DFT results

Compound, System, Functional, Saddle-point distance R(H···C) of the bond formed in the reaction [angstrom], Saddle-point distance R(Al···O) of the bond formed in the reaction [angstrom], TS bond length of the scissile O-H bond [angstrom], TS bond length of the scissile Al-C bond [angstrom], Lower bound on the imaginary frequency of the transition state [1/cm]
"hydroxylated monoclinic HfO2(-111), with 2.3 terminal OH and 2.3 bridging OH per nm²", "reaction O-H* + AlMeCl2 → O-AlCl2* + CH4 (first ligand exchange), 1.31 nm² cell", r2SCAN+rVV10, 1.49, 1.86, 1.17, 2.15, 1152